DFT results

According to r²SCAN, hafnium disilicide (HfSi2) in No. 63 (C49, cell axes c < a < b, shear loading in the (010)[001] system with the other stress components held at zero) has a distance between the Hf-Si neighbours that the load stretches most (at 17.5% shear strain) of 3.185 Å, a distance between the Hf-Si neighbours that the load stretches most (at 19.2% shear strain) of 3.288 Å and a distance between the Hf-Si neighbours that the load stretches most (at 21% shear strain) of 3.409 Å.